DFT results

low-density non-crystalline InGaZnO4 (mass density 4.75 g/cm³), O atom (bonded to 1 In, 1 Ga and 1 Zn at 1.83 to 2.08 Å), quenched, defect-free, sample ID 1 by HSE06 on r²SCAN geometries (remark: such values missed their lab check; a learned potential made the glass) → quadrupole coupling C_Q of ¹⁷O 4.54 MHz